When one Sb adatom on unpassivated Ge(100) with buckled Ge–Ge dimers in a p(2×2) arrangement (unreacted with the surface) is calculated with PBEsol (remark: the same calculation in r2SCAN+rVV10 missed its lab check; may include a change of the surface itself; the intact adatom is only metastable), the binding energy against the free atom (positive if bound) is 2.85 eV.